Simulation summary

formula  symmetry  method  wavenumber of the highest-lying longitudinal polar phonon [cm^-1]
ordered In0.5Ga0.5F3  P-31c  r²SCAN  628
LiGe2N3  Cmc21  r²SCAN  957